Simulation summary

Ga<sub>2</sub>O<sub>3</sub> in the amorphous state, O atom (neighbours Ga at 1.87 Å (which has 4 O), Ga at 1.88 Å (5 O), Ga at 1.89 Å (4 O); 2.4 Å from the defect) at an O vacancy (charge 0; the missing O was bonded to 4 Ga; nearest metals Ga at 1.5 Å, Ga at 1.8 Å, Ga at 2.3 Å, Ga at 2.3 Å and Ga at 3.4 Å) by LAK with a full core hole on r2SCAN geometries (remark: such values missed their lab check; a learned potential made the glass) -> O K-edge onset energy relative to that of the same atom in the defect-free cell -0.01 eV, O K-edge NEXAFS centroid shift referenced to the same atom without the defect -0.22 eV
WHF + H⁺ + 2e⁻ channel in the electron ionization of gas-phase WH<sub>2</sub>F by r2SCAN-D4//ωB97X-D3(BJ) (remark: not checked against measurements) -> thermodynamic threshold (T = 0 K) 16.63 eV